First-principles data

Within PBEsol, the (203) surface of Zr6Ni2N in C2/m (no spin) is found to have a surface energy of 2.0 J/m2.